{"compound": "H loss from BHOCH(CH2N(CH3)2)(CH3)* to give BOCH(CH2N(CH3)2)(CH3)* + H* on the Cu(111) facet", "method": "optB88-vdW//rev-vdW-DF2", "remark": "the same calculation in rev-vdW-DF2 missed its lab check", "activation barrier from the adsorbed reactant [eV]": 0.45}
{"compound": "one N atom replacing O in a Mo(110)/m-HfO2(010)/Mo(110) heterostructure enriched in O by 5.6 atoms/nm²", "system": "3-fold Hf-coordinated site in m-HfO2, 7.3 Å from the electrode's outermost plane at interface 1, 9.4×10¹³ cm⁻²", "method": "DFT (r2SCAN)", "remark": "one site in one model", "charge state at the electrode's Fermi level [e]": -1, "number of Bader electrons that the electrode gains from the defect": -0.37, "Bader charge of the N atom [e]": -1.67, "length of the N atom's shortest bond, to Hf [Å]": 1.99}